DFT results

compound & space group & case & method & remark & nuclear quadrupole coupling constant of ⁵⁵Mn [MHz] \\
\hline
wurtzite gallium nitride & P6$_3$mc, #186 & pair made of a manganese substitutional on gallium and a sulfur substitutional on nitrogen, charge 0, spin 5/2, about Cs symmetry, nucleus: Mn with 3 N at 2.02 to 2.03 Å and 1 S at 2.33 Å, part of the defect and with the most spin & DD-PBE0 on HSE06 geometries & not checked against measurements & 70.0 \\